Computed values

methylated a-SiO2 representing SiOCH, with surface densities of 2.8 nm⁻² for Si-CH3 and 1.4 nm⁻² for OH, dicarbonyl(cyclopentadienyl)(ethyl)ruthenium adsorbed on a full inhibitor layer of bis(dimethylamino)dimethylsilane (bound by SiMe2(NMe2)2 + H* → SiC4H12N* + C2H7N; 0.7 per nm²), 1.45 nm² surface unit cell by ωB97M-V//r²SCAN+rVV10 (remark: not checked against measurements; one patch of a glass that a learned potential made; the slab may have a lower form) => adsorption energy for molecular (undissociated) adsorption, negative if favorable -0.75 eV